First-principles data

| formula | symmetry | method | ΔHf [eV atom⁻¹] |
|---|---|---|---|
| Li3Ba3Sm2ScO9 | C2/c | r2SCAN+rVV10 | -3.06 |
| Y2Ge3Te6 | C2/m | r2SCAN+rVV10 | -0.72 |
| Sr5O13P3 | #176 | r²SCAN | -3.06 |
| SnMg2Te2I2 | #164 | r2SCAN+rVV10 | -0.85 |
| Al8ZnPt5Ni5Ti | #119 | GGA-PBEsol | -0.77 |
| GeWO4 | #14 | r²SCAN | -1.91 |
| Mo2HgTe4 | #164 | r2SCAN+rVV10 | -0.24 |
| IrTi4B3C2 | #164 | r²SCAN | -0.95 |
| InY4N5 | #166 | r²SCAN | -1.55 |
| Cd4Mg3S7 | #173 | r²SCAN | -1.18 |
| ScAsTe | #129 | r²SCAN | -1.08 |
| Bi3Nd4Te | #139 | r2SCAN+rVV10 | -1.36 |